When rhombohedral Ga5P4Sb in No. 160 (at p = 4.5 GPa) is calculated with GW (G₀W₀@r2SCAN) (remark: doubtful), the computed lowest direct band-gap energy E_dir is 0.974 eV.